Simulation summary

Task: estimate the ωB97M-V//r²SCAN+rVV10 result for the reaction O-Mn(iPr-amd)* + H2 → O-MnH* + HiPr-amd (co-reactant's ligand exchange; following O-H* + Mn(iPr-amd)2 → O-Mn(iPr-amd)* + HiPr-amd; the grafted Mn is bonded to one O and one OH of the surface; iPr-amd = N,N'-diisopropylacetamidinato) on α-cristobalite SiO2(101) with 4.9 single silanols per nm² (1.63 nm² cell) (remark: not checked against measurements).
Answer: adsorption energy before reaction (negative if bound) -0.10 eV, reaction energy (from the separated reactants to the separated products) 1.46 eV, reaction energy (from the separated reactants to the adsorbed products, before desorption) -0.02 eV and desorption energy of the gaseous product 1.49 eV